{"formula": "Yb-Hf-Ir compound YbHfIr2", "sg": "P4/mmm, tetragonal", "xc": "DFT (r2SCAN)", "electric field gradient (EFG) Vzz at hafnium nuclei [×10²¹ V/m²]": -2.74, "magnitude of the Hf quadrupole coupling constant [MHz]": 223, "highest Hf NQR frequency [MHz]": 47.8, "electric field gradient (EFG) Vzz at iridium nuclei [×10²¹ V/m²]": 5.23, "asymmetry parameter η of the Ir EFG tensor": 0.00}
{"formula": "Mn-Pt-Ga compound Mn2PtGa", "sg": "P4/mmm, tetragonal", "xc": "DFT (r2SCAN)", "electric field gradient (EFG) Vzz at platinum nuclei [×10²¹ V/m²]": -18.2, "asymmetry parameter η of the Pt EFG tensor": 0.55}
{"formula": "Cs-Ag-Au compound Cs2AgAu", "sg": "Amm2, orthorhombic", "xc": "DFT (r2SCAN)", "electric field gradient (EFG) Vzz at gold nuclei [×10²¹ V/m²]": 20.2, "asymmetry parameter η of the Au EFG tensor": 0.95, "magnitude of the Au quadrupole coupling constant [MHz]": 268, "highest Au NQR frequency [MHz]": 153}
{"formula": "Ti-Pt-Au compound TiPtAu", "sg": "P4/nmm, tetragonal", "xc": "DFT (r2SCAN)", "electric field gradient (EFG) Vzz at gold nuclei [×10²¹ V/m²]": -17.1, "asymmetry parameter η of the Au EFG tensor": 0.00, "magnitude of the Au quadrupole coupling constant [MHz]": 226, "highest Au NQR frequency [MHz]": 113}
{"formula": "Pb3Pt2RhLaCa2", "sg": "Amm2, orthorhombic", "xc": "DFT (r2SCAN)", "electric field gradient (EFG) Vzz at platinum nuclei [×10²¹ V/m²]": 39.5, "asymmetry parameter η of the Pt EFG tensor": 0.19}
{"formula": "Ni-Pt compound NiPt", "sg": "R-3m, rhombohedral", "xc": "DFT (r2SCAN)", "electric field gradient (EFG) Vzz at platinum nuclei [×10²¹ V/m²]": 2.32, "asymmetry parameter η of the Pt EFG tensor": 0.00}
{"formula": "La-Pd-Pt compound LaPd4Pt2", "sg": "I4/mmm, tetragonal", "xc": "DFT (r2SCAN)", "electric field gradient (EFG) Vzz at platinum nuclei [×10²¹ V/m²]": -2.69, "asymmetry parameter η of the Pt EFG tensor": 0.00}
{"formula": "Pd-Pt-Cu compound Pd4PtCu3", "sg": "Pmma, orthorhombic", "xc": "DFT (r2SCAN)", "electric field gradient (EFG) Vzz at platinum nuclei [×10²¹ V/m²]": -2.09, "asymmetry parameter η of the Pt EFG tensor": 0.67}
{"formula": "hafnium gold aluminum nitride (Hf4AuAlN2)", "sg": "P-6m2, hexagonal", "xc": "DFT (r2SCAN)", "electric field gradient (EFG) Vzz at gold nuclei [×10²¹ V/m²]": -53.4, "asymmetry parameter η of the Au EFG tensor": 0.00, "magnitude of the Au quadrupole coupling constant [MHz]": 707, "highest Au NQR frequency [MHz]": 353}
{"formula": "lanthanum iridium silicide (La2IrSi3)", "sg": "P6/mmm, hexagonal", "xc": "DFT (r2SCAN)", "electric field gradient (EFG) Vzz at iridium nuclei [×10²¹ V/m²]": 43.8, "asymmetry parameter η of the Ir EFG tensor": 0.00, "magnitude of the Ir quadrupole coupling constant [MHz]": 864, "highest Ir NQR frequency [MHz]": 432, "electric field gradient (EFG) Vzz at silicon nuclei [×10²¹ V/m²]": 1.86}
{"formula": "nickel platinum telluride (Ni5PtTe12)", "sg": "C2/m, monoclinic", "xc": "r²SCAN+rVV10", "electric field gradient (EFG) Vzz at platinum nuclei [×10²¹ V/m²]": 6.77, "asymmetry parameter η of the Pt EFG tensor": 0.03}
{"formula": "bismuth uranium oxide (BiU2O2)", "sg": "I4/mmm, tetragonal", "xc": "DFT (r2SCAN)", "electric field gradient (EFG) Vzz at bismuth nuclei [×10²¹ V/m²]": -7.13, "asymmetry parameter η of the Bi EFG tensor": 0.07, "magnitude of the Bi quadrupole coupling constant [MHz]": 72.8, "highest Bi NQR frequency [MHz]": 12.1, "electric field gradient (EFG) Vzz at oxygen nuclei [×10²¹ V/m²]": 0.28, "asymmetry parameter η of the O EFG tensor": 0.83}
{"formula": "Zr-Pt-Ga compound Zr2PtGa2", "sg": "P4/mbm, tetragonal", "xc": "DFT (r2SCAN)", "electric field gradient (EFG) Vzz at platinum nuclei [×10²¹ V/m²]": -7.46, "asymmetry parameter η of the Pt EFG tensor": 0.00}
{"formula": "ScMnPdPt", "sg": "Pmmm", "xc": "DFT (r2SCAN)", "electric field gradient (EFG) Vzz at platinum nuclei [×10²¹ V/m²]": -13.6, "asymmetry parameter η of the Pt EFG tensor": 0.11}
{"formula": "Zr-Ni-Pt compound ZrNi2Pt", "sg": "I-4m2, tetragonal", "xc": "DFT (r2SCAN)", "electric field gradient (EFG) Vzz at platinum nuclei [×10²¹ V/m²]": 8.70, "asymmetry parameter η of the Pt EFG tensor": 0.00}
{"formula": "V2Pd3Au2", "sg": "P-1", "xc": "DFT (r2SCAN)", "electric field gradient (EFG) Vzz at gold nuclei [×10²¹ V/m²]": 4.51, "asymmetry parameter η of the Au EFG tensor": 0.79}
{"formula": "Pt2Sn5", "sg": "R-3m", "xc": "DFT (r2SCAN)", "electric field gradient (EFG) Vzz at platinum nuclei [×10²¹ V/m²]": 7.78, "asymmetry parameter η of the Pt EFG tensor": 0.00}
{"formula": "Hg2Fr3Cl2F5", "sg": "I4/mmm, tetragonal", "xc": "r²SCAN+rVV10", "electric field gradient (EFG) Vzz at mercury nuclei [×10²¹ V/m²]": -15.4, "asymmetry parameter η of the Hg EFG tensor": 0.00, "magnitude of the Hg quadrupole coupling constant [MHz]": 144, "highest Hg NQR frequency [MHz]": 72.1}
{"formula": "calcium copper gold silicide (CaCuAuSi2)", "sg": "I-4m2, tetragonal", "xc": "DFT (r2SCAN)", "electric field gradient (EFG) Vzz at gold nuclei [×10²¹ V/m²]": -4.51, "asymmetry parameter η of the Au EFG tensor": 0.00, "magnitude of the Au quadrupole coupling constant [MHz]": 59.6, "highest Au NQR frequency [MHz]": 29.8}
{"formula": "C6H18FeHgN4S5Sb2", "sg": "P-1, triclinic", "xc": "r²SCAN+rVV10", "electric field gradient (EFG) Vzz at mercury nuclei [×10²¹ V/m²]": 30.5, "asymmetry parameter η of the Hg EFG tensor": 0.48, "magnitude of the Hg quadrupole coupling constant [MHz]": 285, "highest Hg NQR frequency [MHz]": 148}
{"formula": "Hf-Rh-Au compound Hf2Rh5Au", "sg": "Pbam, orthorhombic", "xc": "DFT (r2SCAN)", "electric field gradient (EFG) Vzz at gold nuclei [×10²¹ V/m²]": -7.94, "asymmetry parameter η of the Au EFG tensor": 0.03, "magnitude of the Au quadrupole coupling constant [MHz]": 105, "highest Au NQR frequency [MHz]": 52.5}
{"formula": "CaAu2F8", "sg": "I422", "xc": "DFT (r2SCAN)", "electric field gradient (EFG) Vzz at gold nuclei [×10²¹ V/m²]": -24.9, "asymmetry parameter η of the Au EFG tensor": 0.03}
{"formula": "IrNiLa2B2N2", "sg": "P-4m2, tetragonal", "xc": "DFT (r2SCAN)", "electric field gradient (EFG) Vzz at iridium nuclei [×10²¹ V/m²]": 35.9, "asymmetry parameter η of the Ir EFG tensor": 0.00, "magnitude of the Ir quadrupole coupling constant [MHz]": 709, "highest Ir NQR frequency [MHz]": 354}
{"formula": "La-Pt-Al compound LaPt2Al5", "sg": "Immm, orthorhombic", "xc": "DFT (r2SCAN)", "electric field gradient (EFG) Vzz at platinum nuclei [×10²¹ V/m²]": 2.06, "asymmetry parameter η of the Pt EFG tensor": 0.03}